Crystal & Case & Method & Remark & Result \\
\hline
CdTe (F-43m) with Na on 6.25% of the Cd sites (9.0×10²⁰ cm⁻³) & periodic array of neutral dopants, at the undoped r2SCAN+rVV10 lattice, no spin-orbit coupling & DFT (r2SCAN) & not checked against measurements & dopant scattering strength for holes 0.19 eV from the band edge at scattering vector 0.68 Å⁻¹, as rms matrix element times cell volume 47 eV Å³ \\
GaAs & Ta incorporated on the Ga sublattice, charge 0, spin 1, about Td symmetry, nucleus: As with 3 Ga at 2.46 Å and 1 Ta at 2.52 Å, 2.52 Å from the atom with the most spin, mean of 4 alike & r²SCAN on HSE06 geometries & the isotropic part lacks core polarization; in a test radical the isotropic part was over 25% off the all-electron value & ⁷⁵As isotropic hyperfine coupling constant a_iso -36.4 MHz; axial hyperfine interaction parameter b for ⁷⁵As (where A∥ = a + 2b) -2.41 MHz \\
α-cristobalite SiO2(101) at a single-silanol coverage of 4.9 groups/nm² & etch step (*NH)SiF2(CH3) + HF(g) → *NH2 + SiF3(CH3)(g) (HF breaking the last Si-N back bond), 1.63 nm² slab model & transition-state theory on r²SCAN+rVV10 & this method missed its lab check on barriers & log10 of the forward rate per vacant site (s⁻¹) from the gas at a reactant partial pressure of 1 Torr and 25 °C 0.9; log10 of the forward rate per vacant site (s⁻¹) from the gas at a reactant partial pressure of 1 Torr and 250 °C 1.3; log10 of the forward rate per vacant site (s⁻¹) from the gas at a reactant partial pressure of 1 Torr and 600 °C 1.5; log10 of the rate constant in s⁻¹ for reaction from the adsorbed state at 25 °C 3.3; log10 of the rate constant in s⁻¹ for reaction from the adsorbed state at 250 °C 7.0; log10 of the rate constant in s⁻¹ for reaction from the adsorbed state at 600 °C 9.0 \\
initially bare rutile SnO2(110) surface at HF coverage of 4.7 nm⁻² & A = 1.29 nm² per surface cell & r²SCAN+rVV10 & sensitive to the slab's thickness & number of broken back bonds per cell 0 \\
hydroxylated monoclinic HfO2(-111), with 2.3 terminal OH and 2.3 bridging OH per nm² & band of the bend of OH bonded to Hf and Ru (the higher in wavenumber of 2 such; one mode per cell) at the reacting site after the step O-H* + Ru(EtCp)(dmpd) → O-Ru(EtCp)* + Hdmpd (dmpd = 2,4-dimethylpentadienyl), 1.3 nm² cell & r²SCAN+rVV10 & not checked against measurements; the product may have lower forms & out-of-plane IR intensity per cell 25 km/mol \\
InGaZnO4 (R3m) with Y on 11.1% of the Ga sites (1.4×10²¹ cm⁻³) & crystal with Ga and Zn in separate layers, periodic array of neutral dopants, at the undoped r2SCAN lattice, no spin-orbit coupling & LAK on r²SCAN geometries & not checked against measurements & rms electron–impurity matrix element times supercell volume at momentum transfer 0.73 Å⁻¹, 1.51 eV from the band edge 51 eV Å³ \\
the reaction (CH3)3CNH2* → CH3C(CH2)(CH3)NH2* + H* on Rh(111) precovered with 1.9 (Cp) per nm² & 1.57 nm² cell & optB88-vdW//rev-vdW-DF2 & the same calculation in rev-vdW-DF2 missed its lab check on clean surfaces' barriers; any barrier to entering the layer is left out & TS energy vs. gas-phase reactant -0.46 eV \\
amorphous InGaO_x (In/Ga = 1/5) & O atom (bonded to 3 Ga; 3.67 Å from the defect) at interstitial H (charge -1; as a hydroxyl; nearest metals Ga at 2.6 Å, In at 2.7 Å, Ga at 2.8 Å, Ga at 2.9 Å and Ga at 3.2 Å) & DFT (r2SCAN) & not checked against measurements; a learned potential made the glass; metals trap two of the electrons, and in HSE06 such forms are almost never as stable as charge +1; includes a lasting rearrangement of the glass; without the cell's charged background, about 0.2 eV higher per unit of positive charge; with the core hole its sign may differ & initial-state O 1s binding energy relative to the average for oxygen in the defect-free film 0.28 eV; initial-state contribution to the O 1s binding energy shift, referenced to the same atom with no defect present 0.20 eV \\
polar Pca2_1 HfO2(001) slab between the Ti faces of two TiN(111) electrodes shorted together & 8 cation planes thick, rock-salt TiN strained to fit the film, abrupt single-domain model, polarization counted from cubic fluorite, with 1/2 O removed and 1/2 F added for each outermost cation at its top interface, polarized toward the top interface & spin-polarized r²SCAN+rVV10 on geometries relaxed without spin & not checked against measurements; includes any change in the interface's reconstruction & energy change from the stoichiometric interface (relative to O2 and F2 at 0 K, uncorrected) 0.58 eV per O replaced \\
layered hexagonal GaN alloyed with Mg and Si (8.33% and 8.33% of the cation sublattice, respectively), flat layers imposed & epitaxially strained to the (0001) plane of the wurtzite phase at -2% biaxial strain, single Ga40Mg4Si4N48 SQS & DFT (LDA) & not checked against measurements & energy relative to the wurtzite film 648.0 meV per formula unit \\
Zn_3 on clean β-Mo2N(001) & putative global minimum, unreacted with the surface & RPBE & the same calculation in r2SCAN+rVV10 missed its lab check & binding energy per atom relative to isolated adatoms (positive = bound) 0.00 eV; E_(N−1) + E1 − EN (adsorbed clusters and isolated adatom) 0.37 eV; ΔE per atom relative to bulk metal -0.09 eV; binding energy per atom relative to free atoms (positive = bound) 0.83 eV \\
AlN & Y–Hf defect pair (Y_{Al}–Hf_{Al}), charge -1, spin 1, about Cs symmetry, nucleus: Y with 5 N at 2.18 to 2.97 Å, part of the defect, 2.92 Å from the atom with the most spin & DD-PBE0 on HSE06 geometries & hardly checked against measurements for such a metal; the orbital term is left out, and may be large; the isotropic part lacks core polarization & isotropic part of the ⁸⁹Y hyperfine tensor -16.8 MHz; ⁸⁹Y uniaxial hyperfine constant (A∥ − a_iso)/2 -3.51 MHz \\